DFT results

## NbVO5 in P4/nmm, (001) surface, ending in O over Nb and 4 O
r²SCAN results
mean in-plane tensile surface stress: 1.1 N/m